First-principles data

With r²SCAN, we obtain for rhombohedral GdScCl6 (space group R-3) a G-modulus of 16.3 GPa and a Young modulus of 39 GPa.

With HSE06, we obtain for tetragonal ordered K1.5Na0.5O (space group P42/mcm) a computed direct gap E_g^dir of 3.09 eV.